monoclinic HfO2, lutetium atom occupying a hafnium lattice site complexed with a scandium atom occupying a hafnium lattice site (LuHf–ScHf) by r2SCAN -> lowest energy found relative to the nearest pair (charge -2, 4.54 Å apart) -0.04 eV